DFT results

* adsorbate-free Ru(0001) versus β-phase Si3N4(0001) with coverages of 6.0 OH nm⁻² and 6.0 NH nm⁻², initial uptake of bis(ethylcyclopentadienyl)ruthenium after the inhibitor bis(dimethylamino)dimethylsilane (100 Pa; a layer with a one-molecule gap in each cell wherever it stays), precursor at 10 Pa: transition-state theory on rev-vdW-DF2//r2SCAN+rVV10 (no better than guessing on published processes) (remark: this method missed its lab check on sticking probabilities; first steps on ideal surfaces, not a film's selectivity; the slab has a lower form; this approach missed its lab check on selectivity; uptake on Ru(0001) may be too high; uptake on hydroxylated Si3N4 is rough) log10 of the uptake rate on Ru(0001) over that on hydroxylated Si3N4 (150 °C) 22.0, log10 of the uptake rate on Ru(0001) over that on hydroxylated Si3N4 (250 °C) 17.4, log10 of the uptake rate on Ru(0001) over that on hydroxylated Si3N4 (350 °C) 13.9